When RaI₃Br (space group P1) is calculated with GGA-PBEsol (remark: doubtful: the cell and its end members may not have kept one structure), the enthalpy of mixing ΔH_mix from the P1̄ end members RaI₄ and RaBr₄ is -15.12 meV/atom.
We ran GGA-PBEsol on RaI₂Br₂ (space group P1) (remark: doubtful: the cell and its end members may not have kept one structure) and found that its enthalpy of mixing ΔH_mix from the P1̄ end members RaI₄ and RaBr₄ is -6.016 meV/atom.
We ran SCAN+rVV10 on Ra₂IBr₇ (space group P1) (remark: doubtful: it includes the strain energy of another functional's geometry) and found that its enthalpy of mixing ΔH_mix from the P1̄ end members RaI₄ and RaBr₄ is -37.15 meV/atom.